Computed values

an isolated pair of neutral Na and Hg atoms, lowest electronic state found, relative to the separate atoms
functional: scalar-relativistic ωB97M-V
remark: not checked against measurements
interatomic potential energy U(r) at r = 2 Å: 2.705 eV
interatomic potential energy U(r) at r = 2.2 Å: 1.333 eV
interatomic potential energy U(r) at r = 2.4 Å: 0.617 eV
interatomic potential energy U(r) at r = 2.6 Å: 0.247 eV
interatomic potential energy U(r) at r = 2.8 Å: 0.064 eV
interatomic potential energy U(r) at r = 3 Å: -0.019 eV

ZnTe in F-43m, coherent twin boundary on (111), a rotation twin, with 10×10²⁰ free electrons per cm³
functional: PBEsol on r2SCAN geometries
remark: not checked against measurements
fault energy per unit area: 9.9 mJ/m²

bare AlN(10-10), band of the symmetric C-H stretch of CH3 bonded to Si (2 modes per cell) at the reacting site after the step SiMe3(NMe2) → SiMe3* + NMe2*, 0.9 nm² surface cell
functional: DFT (PBEsol)
remark: not checked against measurements; the product may have lower forms; rough, from few k-points
IR intensity per cell summed over both in-plane directions: 32 km/mol

Si–N scission reaction between F⁻ and a water-solvated silicon nitride cluster (Si(NHSiH3)2(NH2)-NH2), 3 extra explicit H2O, [etchant] = 1 M, associative pathway
functional: PBE0-D3(BJ)/SMD//B3LYP-D4
remark: this method missed its lab check; ωB97M-V's Si-N barriers are far below those from measured etch rates
overall free-energy barrier ΔG‡ (25 °C, largest climb from the reactants or any earlier minimum): 60.7 kJ mol⁻¹
per-bond log10 TST rate (rate in s⁻¹) for 1 M etchant at T = 25 °C: 2.2

quartz (SiO2) in No. 154, As-for-Si substitution, most favourable atomic arrangement for each defect charge
functional: DFT (r2SCAN)
remark: not checked against measurements
lowest eigenvalue of the elastic dipole tensor in charge state -1, with the Fermi level at the VBM (positive for lattice expansion): 2.5 eV
second-largest principal value of the elastic dipole tensor P_ij at q = -1 with the Fermi level at the valence band edge (positive sign for expansion): 3.9 eV
largest eigenvalue of the defect force-dipole tensor at charge -1, with the Fermi level at the valence band edge (positive when the defect expands the lattice): 7.7 eV

SiO2/Si(110) interface, Si atom (bonded to 4 O at 1.58 to 1.74 Å; 2.3 Å from the defect's centre; 2.4 Å into the amorphous SiO2 from the interface) at interstitial H (charge +1; 1.3 Å into the amorphous SiO2 from the interface) in a stack
functional: HSE06 ΔSCF
remark: atoms' shifts narrowly missed their lab check; one small model of the interface; the frozen core made Si's shifts 12% too large in test molecules; includes this model's interface dipole
Si 2p binding energy minus its mean over interior atoms of the silicon without the defect: 4.86 eV

amorphous phase of In-Ga-Zn-O with 1:2:1 cation stoichiometry, O atom (bonded to 3 Ga; 3.96 Å from the defect) at interstitial H (charge +1; as a hydroxyl; nearest metals In at 2.7 Å, Ga at 2.9 Å, In at 2.9 Å, Ga at 3.2 Å and Ga at 3.3 Å)
functional: LAK on r2SCAN geometries
remark: such values missed their lab check; a learned potential made the glass; includes a lasting rearrangement of the glass
NQCC C_Q for ¹⁷O: 4.76 MHz

thermal ALD of Rh on Rh(211) from Rh(cod)Cp, then H2O, doses: 10 Pa for 2 s then 100 Pa for 10 s, with 5 s purges, cod: 1,5-cyclooctadiene
functional: a mean-field microkinetic model on optB88-vdW//rev-vdW-DF2 (worse than guessing on published processes)
remark: this model missed its lab check; every site acts as a step edge in the model; the precursor already loosens a ligand as it lands; the model has no sink for the precursor's carbon, so any that stays limits growth; self-limited growth; may be a numerical spike
net Rh gain per ALD cycle at a substrate temperature of 300 °C: 1.6 atoms/nm²

P-doped SiGe (F-43m, 8.7×10²⁰ cm⁻³, 3.7% of Si sites substituted), ordered alloy, periodic dopants in charge state q = 0, undoped lattice parameters from r2SCAN, w/o SOC
functional: HSE06 on r2SCAN geometries
remark: not checked against measurements
doping-induced valence band edge shift (aligned at the host cores): -0.059 eV
band-unfolding weight of the VBM state: 98 %
projection of the VBM state onto P: 1.4 %
conduction-band shift ΔE_c relative to the undoped crystal, aligned at the host cores: -0.074 eV
conduction-band-edge spectral weight after doping: 97 %
atom-projected weight of P at the conduction band edge E_C: 3.8 %

Si(100) (2×1) reconstructed surface with every dimer atom capped by one Cl, (dimethylamino)trimethylsilane adsorbed, surface cell area 1.18 nm²
functional: transition-state theory on r2SCAN+rVV10
remark: not checked against measurements
log10(k_des/s⁻¹) for molecular desorption at 150 °C: 12.6

amorphous phase of In-Ga-Zn-O with 3:2:1 cation stoichiometry, In atom (bonded to 6 O; 3.36 Å from the defect) at interstitial H (charge -1; as a hydroxyl; nearest metals Zn at 2.3 Å, In at 2.5 Å, Ga at 2.6 Å, In at 2.8 Å and In at 3.4 Å)
functional: LAK on r2SCAN geometries
remark: such values missed their lab check, which had only other elements; a learned potential made the glass; it may ionize in a larger cell; metals trap two of the electrons, and in HSE06 such forms are almost never as stable as charge +1
C_Q(¹¹⁵In): 65 MHz

gaseous Cu(NHMe), name: (methylamido)copper
functional: binary-encounter-Bethe (BEB) theory on Hartree-Fock orbitals with an ωB97M-V threshold
remark: not checked against measurements; Hartree-Fock's electronic state may differ from DFT's
total electron-impact ionization cross section at 8 eV: 0.0859 Å²
total electron-impact ionization cross section at 10 eV: 0.471 Å²
total electron-impact ionization cross section at 12 eV: 0.954 Å²
total electron-impact ionization cross section at 15 eV: 1.74 Å²
total electron-impact ionization cross section at 20 eV: 3.36 Å²
total electron-impact ionization cross section at 30 eV: 5.66 Å²